Computed values

1. BiFeO (space group P2/c): r2SCAN+rVV10, with independent particles imaginary part of the film's refractive index at 365 nm 2.36, real part of the film's complex refractive index at 365 nm 1.10
2. Bi$_2$In$_2$Sn$_5$ (space group C2/m): r2SCAN+rVV10, for the best-conducting or the mean polarisation energy of the lowest-lying plasmon mode for the most conducting or the mean polarization 13.29 eV
3. CrO$_4$Sb (space group Cmmm): r2SCAN+U shear modulus G 119 GPa, Young's modulus 303 GPa
4. P$_3$SZr$_2$ (space group P4mm): DFT-r2SCAN B$_0$ 134 GPa
5. BeClH (space group Immm): DFT-HSE06 theoretical minimum direct band gap 5.92 eV
6. monoclinic WO3 (space group P21/c): r2SCAN+U Debye velocity v$_D$ 2.80 km s⁻¹, maximum sound velocity over all directions 4.53 km s⁻¹, minimum acoustic velocity v$_{min}$ over all propagation directions 1.97 km s⁻¹, polycrystalline specific acoustic impedance ρv_L 27.5 MRayl, Cahill's glass limit of the phonon thermal conductivity at 300 K 0.83 W m⁻¹ K⁻¹
7. CuIn$_5$S$_4$Se$_4$ (001) surface (space group P$\bar{4}$2m): DFT-r2SCAN valence band maximum below the vacuum level 6.32 eV
8. As$_2$Cd (11$\bar{2}$0) surface (space group P$\bar{3}$m1): r2SCAN+D4 work function Φ 4.27 eV
9. MgScSn (space group I4/mmm): DFT-r2SCAN density 4.54 g cm⁻³, decomposition energy ΔE$_d$ (compound minus competing phases) -20 meV atom⁻¹, cohesive energy 3.53 eV per atom, density of states at the Fermi level 0.32 per eV per atom
10. L12 Fe3Pt (space group Pm-3m), (221) surface: DFT-r2SCAN work function Φ 4.54 eV
11. GeLaPd$_2$Sb (space group P4/nmm): r2SCAN+rVV10 magnetic moment per atom 0.00 μ_B/atom
12. EuGe2-type CaSi2 (space group P-3m1): rev-vdW-DF2 E$_f$ -0.41 eV per atom; vs experiment: CaSi2 (R-3m): formation enthalpy -151 kJ/mol
13. LaCuO3 (space group R-3c): Meep, on r2SCAN+U with the gap of HSE06 extinction ratio of the wire-grid polarizer at 365 nm 19.6 dB, TM transmittance of the wire grid at 365 nm 63 %
14. KNaLaNbO5 (space group P4/nmm), (111) surface: DFT-r2SCAN surface formation energy 0.69 J/m2
15. Ag$_2$CdGeSe$_2$Te$_2$ (space group C2): r2SCAN+rVV10 density 5.92 g cm⁻³, decomposition energy ΔE$_d$ (compound minus competing phases) 34 meV atom⁻¹, cohesive energy 3.01 eV per atom
16. ZnIn2GeN4 (space group Pmn21), temperature: 600, bands: hse06, carriers: electrons, doping: 19: derived from AMSET without the carriers' screening of phonons (r2SCAN's bands fitted to HSE06's, with spin-orbit coupling), and from the phonons' Boltzmann equation (r2SCAN) n-type zT_max at 600 K with κ$_{lat}$ extrapolated from 300 K 0.0157
17. Ba$_3$NiO$_4$ (space group R3c): DFT-r2SCAN theoretical bandgap 1.31 eV
18. CaCu$_2$O$_4$ (space group I4$_1$/a): Boltzmann equation in the hybrid HSE06 HSE06 BTE fraction of phonon thermal conductivity arising from intermode tunneling at 300 K 2.40 %, anisotropy factor κ$_{lat}$(max)/κ$_{lat}$(min) at T = 300 K from the BTE with the HSE06 hybrid functional 1.46, LTC in the most thermally resistive direction at 300 K from the phonon Boltzmann equation at the HSE06 level 12.80 W m⁻¹ K⁻¹, HSE06-BTE average phonon linewidth normalized by frequency at 300 K 1.03 %, HSE06 lattice thermal conductivity κ$_{lat}$ at 300 K, averaged over x, y and z 14.75 W m⁻¹ K⁻¹
19. GePdSm (space group Pnma): DFT-r2SCAN density 8.99 g cm⁻³, decomposition energy ΔE$_d$ (compound minus competing phases) 28 meV atom⁻¹, density of states at the Fermi level 0.55 per eV per atom
20. AuInY$_2$ (space group Fm$\bar{3}$m): r2SCAN+rVV10 volume 24.6 Å³ per atom
21. Sb4SiS7 (space group P-3m1): HSE06+D3 magnetic moment per atom 0.00 μ_B/atom
22. Cs$_3$I$_6$Lu (space group C2): DFT-HSE06 theoretical bandgap 4.80 eV
23. BeCdN$_4$Si$_2$ (space group I$\bar{4}$): DFT-r2SCAN magnetic moment per atom 0.00 μ_B/atom
24. CaGeTe$_2$ (space group R$\bar{3}$m): r2SCAN+rVV10 B$_0$ 47 GPa